Computed values

We ran DFT-LDA on ordered CuGaS₀.₅Te₁.₅ (P1, triclinic) (P1 order with 50% unlike pairs) (remark: doubtful: it includes the strain energy of another functional's geometry) and found that its energy relative to the C2 order is 0.154 meV/atom. We ran GGA-PBEsol on intermetallic Ag₆CdAl (P4/mmm, tetragonal) and found that its bulk modulus is 114 GPa. We ran GGA-PBEsol on intermetallic IrCo₅Ni (Cmmm, orthorhombic) (+3% biaxial strain in the (100) plane) and found that its lattice constant a is 3.428 Å, its lattice constant b is 25.23 Å, its lattice constant c is 3.635 Å, its density is 11.53 g/cm³, its mean distance to the nearest neighbour is 2.458 Å and its shortest distance from Co to its first shell of neighbours is 2.427 Å. When RuPtAg2Al4 (P4mm) is calculated with GGA-PBEsol (remark: without LO-TO splitting), the highest zone-center phonon frequency is 415 cm-1. We ran GGA-PBEsol on intermetallic MnNiSn (F4̄3m, cubic) and found that its elastic Debye temperature is 309.3 K. We ran SevenNet-l3i5 (machine-learned potential) on scandium bismuth selenide (ScBiSe₃) (P1̄, triclinic) (remark: without LO-TO splitting) and found that its highest zone-center phonon frequency is 240 cm-1. We ran GGA-PBEsol on copper rhodium fluoride (Cu₂RhF₆) (R3̄, rhombohedral) and found that its theoretical band gap is 0.00 eV. We ran r²SCAN on yttrium iridium germanide (Y₄Ir₇Ge₆) (Im3̄m, cubic) and found that its Poisson's ratio (Hill average) is 0.245, its longitudinal speed of sound in a polycrystal is 5.055 km/s, its transverse speed of sound in a polycrystal is 2.939 km/s and its elastic Debye temperature is 376.2 K. We ran HSE on scandium indium nitride (Sc₄In₃N₇) (I4/mmm, tetragonal) (at 6 GPa) and found that its theoretical band gap is 1.48 eV. When Ti2Co3Ni2Al3 (P4mm) is calculated with PET-OMat-S (machine-learned potential), the volume is 12.4 Å³/atom. When In₈N₄P₂SbAs (Cm, monoclinic) is calculated with PET-OMat-S (machine-learned potential), the volume is 22.1 Å³/atom. We ran GGA-PBEsol on intermetallic TaMnCo₂ (P4/mmm, tetragonal) (spins up-up-down) and found that its net magnetic moment is 0.17 μB/atom. When AlGaCdSe₂TeS (P1, triclinic) is calculated with evGW@r2SCAN, the theoretical smallest direct gap is 2.857 eV. When yttrium rhodium hydride (YRhH₆) (R3̄m, rhombohedral) is calculated with TPSS, the formation energy is -0.36 eV/atom. We ran HSE on ordered Cs₀.₅Rb₀.₅MgSb₀.₇₅As₀.₂₅ (I4mm, tetragonal) (on the lattice of Cs2K2Mg4Sb3As) and found that its theoretical band gap is 1.66 eV. We ran r²SCAN on alpha-GaCuO₂ (+2.25% shear strain between [1-100] and [0001]) and found that its mean electron effective mass is 0.48 m_e. We ran PET-OMat-S (machine-learned potential) on intermetallic FeCo₂NiPd (P1̄, triclinic) (P-1 order with 80% unlike pairs) and found that its formation energy is 0.02 eV/atom. We ran HSE on intermetallic TaNi (Pm3̄m, cubic) (remark: without LO-TO splitting) and found that its highest zone-center phonon frequency is 130 cm-1. We ran GGA-PBEsol on intermetallic Rh₃IrAl₄ (P4/mmm, tetragonal) (-1% biaxial strain in the (110) plane) and found that its density of states within about 0.2 eV of the Fermi level is 0.285 states/eV per atom, its energy relative to the unstrained cell is 3.580 meV/atom and its mean in-plane stress, positive in tension is -4.398 GPa. When calcium rhodium cobalt phosphide (CaRhCoP₂) (I4̄m2, tetragonal) (at 16 GPa) is calculated with r²SCAN, the net magnetic moment is 0.17 μB/atom. When intermetallic Ti₄MnCu₃ (P4/mmm, tetragonal) is calculated with r²SCAN, the volume is 14.0 Å³/atom. We ran PET-OMat-S (machine-learned potential) on intermetallic Ru₅CoAl₄ (P4/mmm, tetragonal) and found that its volume is 13.3 Å³/atom. We ran HSE on indium tungsten oxide (In₂W₃O₁₂) (Pbcn, orthorhombic) and found that its theoretical smallest direct gap is 6.184 eV. We ran r²SCAN on strontium oxide (SrO₄) (C2/c, monoclinic) and found that its density of states within about 0.2 eV of the Fermi level is 0.998 states/eV per atom. We ran evGW0@r2SCAN on magnesium beryllium zinc sulfide (MgBeZn₄S₆) (Cm, monoclinic) (+1% uniaxial strain along [100]) and found that its theoretical band gap is 4.41 eV. We ran r²SCAN on barium iridium copper oxide (Ba₂IrCuO₆) (I4/m, tetragonal) (remark: doubtful) and found that its density of states within about 0.2 eV of the Fermi level is 0.404 states/eV per atom and its largest spin moment on one atom is 1.464 μB. When titanium platinum silicide (TiPtSi₂) (Pmmm, orthorhombic) (-3% uniaxial strain along [010]) is calculated with LAK, the density of states within about 0.2 eV of the Fermi level is 0.521 states/eV per atom, the mean Fermi velocity is 5.290 10⁵ m/s, the energy relative to the unstrained cell is 1.984 meV/atom and the uniaxial stress, positive in tension is -1.736 GPa. When intermetallic PdSn (Pnma, orthorhombic) is calculated with r²SCAN, the density of states within about 0.4 eV of the Fermi level is 0.250 states/eV per atom. When ordered Sn₀.₅Ge₀.₅Se (Pmn2₁, orthorhombic) (+1% uniaxial strain along [100]) is calculated with GW (G0W0@PBEsol), the theoretical smallest direct gap is 1.168 eV. When BaBiO3 (Pm-3m) (at 1.5 GPa) is calculated with HSE (remark: doubtful: the cells may differ in a second way, such as a distortion that only some of them made, so their differences needn't come from the stated change), the density of states within about 0.4 eV of the Fermi level is 0.111 states/eV per atom. We ran PET-OMAD-S (machine-learned potential) on Zn₄Mg₂S₅Te (P3, trigonal) and found that its lowest optical phonon at the zone centre (negative if imaginary) is 62.86 cm⁻¹. When InSbS₂ (C2/m, monoclinic) is calculated with HSE, the theoretical band gap is 0.92 eV.